Computed values

[r²SCAN] Mn2NiPdCu4 (space group P4/mmm, #123): atomic volume = 12.5 A^3/atom
[an optimally tuned hybrid (PBE-based, with a spin-orbit correction)] Sr3Al3TaSi2O14 (space group P321): min. direct gap minus Eg (optimally tuned hybrid DFT) = 0.05 eV
[r²SCAN] Sc2Pd3PtGa2 (110) (space group Pmc21, #26): γ_surf = 1.51 J/m²
[HSE06] ZnAl2Se4 (space group P3m1): calculated Eg (direct) = 0.97 eV; vs measured: ZnAl2Se4 (I-4): band gap 3.5 eV (single crystal, 298 K)
[PBEsol] MnFe2NiAl2 (space group Amm2, #38): magnetic moment = 0.61 μ_B/atom
[r²SCAN] VCrGe2 (space group Amm2): volumetric mass density = 6.34 g cm⁻³, formation energy ΔEcp relative to the most competing phases = 79 meV/atom, cohesive energy (E_coh) = 4.07 eV per atom, D(EF) = 0.47 per eV per atom
[the RPA on a reaction (on r²SCAN's orbitals)] CaGeTe2 (space group Pm, #6): RPA reaction energy for release of solid tellurium = -0.15 eV per Te atom
[r²SCAN+DMFT at 600 K with a fixed double counting, paramagnetic] TiMnFeAl (space group F-43m, #216), double counting: fixed, bands: r2scan, kelvin: 600: band gap of the paramagnetic state from DMFT = 0.0 eV, max. long-lived local moment mz (DMFT, PM phase) = 1.73 μB, highest DMFT-calculated instantaneous local moment along the quantization axis = 2.43 μB
[PBEsol+DMFT at 600 K with a fixed double counting, paramagnetic] Co13Ni10B6 (space group Fm-3m, #225), double counting: fixed, bands: pbesol, kelvin: 600: band gap of the paramagnetic state from DMFT = 0.0 eV, DMFT mass enhancement = 1.93, Sommerfeld coefficient γ per formula unit from DMFT = 175.8 mJ/(mol K²), max. long-lived local moment mz (DMFT, PM phase) = 0.66 μB, highest DMFT-calculated instantaneous local moment along the quantization axis = 1.60 μB
[r²SCAN] Y2Ir3In (space group R-3m): bulk modulus = 166 GPa
[r²SCAN] antiperovskite MgCo3C (space group Pm-3m): FM stabilisation energy against the most favourable competing order = -34 meV per magnetic atom
[r²SCAN] Ti4Cr2AlSn (space group P-4m2, #115): atomic volume = 16.6 A^3/atom